LDA predicts that ZrW2S6 (space group P3m1, #156) (biaxial ε∥ = -1.5%, (0001) plane) (remark: doubtful) has a mean density of states in a window of roughly ±0.2 eV centred on EF of 0.129 states/eV per atom.
LDA predicts that a two-dimensional (2D) nanosheet of PtVS2Se2 has a mean density of states in a window of roughly ±0.2 eV centred on EF of 0.396 states/eV per atom, a spin polarisation near the Fermi level of 83.39 % and a maximum spin magnetic moment on a single atom of 1.079 Bohr magnetons.
PBE gives ordered TiGa0.5Al0.5 (space group P4/mmm, #123) a mean density of states in a window of roughly ±0.2 eV centred on EF of 0.816 states/eV per atom.
LDA gives AlCoRuTa (space group P4mm, #99) (4 GPa) a mean density of states in a window of roughly ±0.2 eV centred on EF of 0.571 states/eV per atom and an avg. Fermi velocity vF of 3.383 10⁵ m/s.